Computed values

At the DFT-PBE level, a slab model of the (11-20) surface of sodium yttrium fluoride (about 8 Å thick ({110} on the underlying cubic axes), with Sb for the outermost Y) shows an electron affinity of 1.64 eV.
At the SCAN level, a 2D slab of 2H-tungsten ditelluride (3 layers) shows an electron affinity of 3.71 eV.